First-principles data

## In5SnSb3Te [P1]
derived from HSE06, and from the study of doping limits (r2SCAN+rVV10, against HSE06's band edges) results
width of the Fermi-level window between the doping limits: 0.30 eV

## MgZn3Se4 [I-42m], neutral Zn vacancy
r2SCAN results
total magnetic moment difference (cell with one vacancy minus perfect cell): 1.93 μB

## Cu9Ta16O48 [Fmmm], neutral O vacancy
r2SCAN results
total magnetic moment difference (cell with one vacancy minus perfect cell): -2 μB

## Sr2Rh3P3 (0 0 1) [Immm]
the study of adsorption in BEEF-vdW (on RPBE's structures) results
BEEF-vdW ensemble spread in ΔE_ads(CO): 0.18 eV

## Ag12GaAl11Se12S12 [P1]
r2SCANh results
V/N: 22.8 Å3/atom

## TiSiO4 [F-43m]
HSE06 results
calculated bandgap energy: 5.86 eV

## Fe13Co3 [P4/mmm], neutral Co vacancy
r2SCAN results
total magnetic moment difference (cell with one vacancy minus perfect cell): -0.85 μB

## Zr3PbN [Cmcm]
r2SCAN results
E_f: -1.01 eV per atom